DFT results

| formula | system | functional | remark | thermodynamic energy threshold E_thr at 0 K [eV] |
|---|---|---|---|---|
| gas-phase ion-pair formation e⁻ + WCp(CO)(NO) → WCp(NO)⁻ + CO⁺ + e⁻ | - | ωB97M-V//ωB97X-D3(BJ) | not checked against measurements; a ground state's spin is unsure | 15.08 |
| gas-phase ion-pair formation e⁻ + ReO3Me → ReO3⁻ + CH3⁺ + e⁻ | - | ωB97M-V//ωB97X-D3(BJ) | not checked against measurements | 9.57 |
| gas-phase electron-impact dissociative ionization e + CF2BrCF2Br → CF2Br⁺ + CF2Br + 2e | parent molecule: 1,2-dibromotetrafluoroethane | PBE0-D3(BJ)//ωB97X-D3(BJ) | - | 11.89 |
| electron-impact fragmentation of IrI(CO)3 gas into the anion IrI(CO)2⁻ and the cation CO⁺ | - | ωB97M-V//ωB97X-D3(BJ) | not checked against measurements | 13.59 |
| gas-phase dissociative electron attachment e⁻ + MgH(NHMe) → MgH⁻ + NHMe | - | B2GP-PLYP-D3(BJ)//ωB97X-D3(BJ) | not checked against measurements | 2.49 |
| gas-phase dissociative ionization e⁻ + Nb(NtBu)H → Nb(NtBu)⁺ + H + 2 e⁻ | - | PBE0-D3(BJ)//ωB97X-D3(BJ) | not checked against measurements | 9.16 |
| dissociative attachment of a free electron to SiFBrI (gas phase, products SiFI⁻ and Br) | - | CCSD(T)//ωB97X-D3(BJ) | not checked against measurements | 0.93 |
| dissociative attachment of a free electron to SiF2Cl2 (gas phase, products SiFCl2⁻ and F) | - | ωB97M-V//ωB97X-D3(BJ) | not checked against measurements | 3.86 |
| WS + Cl⁻ channel of DEA to gaseous WSCl | - | ωB97M-V//ωB97X-D3(BJ) | not checked against measurements; a ground state's spin is unsure | 1.06 |
| gas-phase dissociative electron attachment e⁻ + AlBr3(NHMe2) → AlBr3⁻ + HNMe2 | - | CCSD(T)//ωB97X-D3(BJ) | not checked against measurements | 0.34 |
| gas-phase dissociative electron attachment e⁻ + Al(C5Me5)Me → Al(C5Me5) + CH3⁻ | - | r2SCAN-D4//ωB97X-D3(BJ) | not checked against measurements | 1.30 |
| gas-phase dissociative ionization e⁻ + HfEtCl2 → HfCl2 + C2H5⁺ + 2 e⁻ | - | r2SCAN-D4//ωB97X-D3(BJ) | not checked against measurements | 11.23 |
| gas-phase dissociative ionization e⁻ + BMe2(OEt) → BMe2 + OEt⁺ (rearranged) + 2 e⁻ | - | r2SCAN-D4//ωB97X-D3(BJ) | not checked against measurements | 11.89 |
| gas-phase DEA channel SiF3(OCH2CF3) + e⁻ → SiF3 + OCH2CF3⁻ | - | PBE0-D3(BJ)//ωB97X-D3(BJ) | not checked against measurements | 2.75 |
| the gas-phase dissociative ionization e⁻ + CFCl2I → CCl2I⁺ + F + 2 e⁻ | - | PBE0-D3(BJ)//ωB97X-D3(BJ) | - | 12.08 |
| the gas-phase dissociative electron attachment e⁻ + TeMeCl → TeCl⁻ + CH3 | - | ωB97M-V//ωB97X-D3(BJ) | not checked against measurements | -0.09 |
| dissociative attachment of a free electron to Re(O)H (gas phase, products ReO⁻ and H) | - | PBE0-D3(BJ)//ωB97X-D3(BJ) | not checked against measurements; a ground state's spin is unsure | 1.68 |
| gas-phase dissociative electron attachment e⁻ + AlMe2(PH3) → AlMe(PH3)⁻ + CH3 | - | ωB97M-V//ωB97X-D3(BJ) | not checked against measurements | 2.10 |
| electron-induced dipolar dissociation of gaseous SnF2Cl into Cl⁻ and SnF2⁺ | - | r2SCAN-D4//ωB97X-D3(BJ) | not checked against measurements | 9.09 |
| gas-phase dissociative ionization e⁻ + YMe2(OH) → YMe2 + OH⁺ + 2 e⁻ | - | CCSD(T)//ωB97X-D3(BJ) | not checked against measurements | 18.45 |
| MgI + I⁻ channel of DEA to gaseous MgI2 | - | CCSD(T)//ωB97X-D3(BJ) | not checked against measurements | 0.42 |
| gas-phase dissociative electron attachment e⁻ + Mn(EtCp) → Mn + EtCp⁻ | - | CCSD(T)//ωB97X-D3(BJ) | not checked against measurements | 0.77 |
| the gas-phase dissociative ionization e⁻ + InF(NH2) → In(NH2)⁺ + F + 2 e⁻ | - | ωB97M-V//ωB97X-D3(BJ) | not checked against measurements | 11.03 |
| gas-phase dissociative ionization e⁻ + TiEt → Ti + C2H5⁺ + 2 e⁻ | - | r2SCAN-D4//ωB97X-D3(BJ) | not checked against measurements; a ground state's spin is unsure | 10.80 |